{"compound": "Lu6FeBi2(10-10) slab", "space_group": "P-62m", "method": "r2SCAN+rVV10", "WF [eV]": 3.32}
{"compound": "Ti3SnO(130) slab", "space_group": "Cmcm", "method": "r2SCAN", "WF [eV]": 3.93}
{"compound": "BaAu3Cd2(130) slab", "space_group": "Cmcm", "method": "r2SCAN", "WF [eV]": 3.46}
{"compound": "ScTe", "space_group": "P63/mmc", "system": "(10-10) surface", "method": "r2SCAN+rVV10", "WF [eV]": 3.53}
{"compound": "Cs2CuO2(211) slab", "space_group": "I4/mmm", "method": "r2SCAN+rVV10", "WF [eV]": 2.89}
{"compound": "Mg2ZrCu(114) slab", "space_group": "I4/mmm", "method": "r2SCAN", "WF [eV]": 3.75}
{"compound": "Y4GeTe3(201) slab", "space_group": "Cmmm", "method": "r2SCAN+rVV10", "WF [eV]": 3.15}
{"compound": "TmNiSi2", "space_group": "Cmcm", "system": "(001) surface, no spin", "method": "r2SCAN", "WF [eV]": 4.23}
{"compound": "antiperovskite Ni3InN(111) slab", "system": "spin-unpolarized", "method": "r2SCAN", "WF [eV]": 4.85}
{"compound": "LuCu4In(110) slab", "space_group": "F-43m", "method": "r2SCAN", "WF [eV]": 4.24}
{"compound": "InSn2S4(201) slab", "space_group": "Cmmm", "method": "r2SCAN+rVV10", "WF [eV]": 4.82}
{"compound": "Nb4CrSi3(100) slab", "space_group": "I4/mcm", "method": "r2SCAN", "WF [eV]": 4.40}
{"compound": "Zr2CuSi4", "space_group": "Cmcm", "system": "(150) surface", "method": "r2SCAN", "WF [eV]": 4.54}
{"compound": "Co2GeAs", "space_group": "P21/c", "system": "(010) surface, no spin", "method": "r2SCAN", "WF [eV]": 4.75}
{"compound": "CaTi4Rh5(001) slab", "space_group": "P4/mmm", "method": "r2SCAN", "WF [eV]": 1.98}
{"compound": "HfMnSi(201) slab", "space_group": "Pnma", "method": "r2SCAN", "WF [eV]": 3.94}
{"compound": "CaCuIn2(170) slab", "space_group": "Cmcm", "method": "PBEsol", "WF [eV]": 3.33}
{"compound": "Ni2B", "space_group": "I4/mcm", "system": "(312) surface, no spin", "method": "r2SCAN", "WF [eV]": 5.10}
{"compound": "LaPtAu2(010) slab", "space_group": "C2/c", "method": "r2SCAN", "WF [eV]": 4.56}
{"compound": "Pd5GeSb(113) slab", "space_group": "P4/mmm", "method": "r2SCAN", "WF [eV]": 4.69}
{"compound": "Ta2Co(332) slab", "space_group": "I4/mcm", "system": "spin-unpolarized", "method": "r2SCAN", "WF [eV]": 4.35}
{"compound": "Y6IrS5(11-1) slab", "space_group": "C2/m", "method": "r2SCAN", "WF [eV]": 2.59}
{"compound": "Sc6Ir2O(010) slab", "space_group": "P21/c", "method": "r2SCAN", "WF [eV]": 2.84}
{"compound": "Zr5AlSn2", "space_group": "I4/mcm", "system": "(110) surface", "method": "PBEsol", "WF [eV]": 4.32}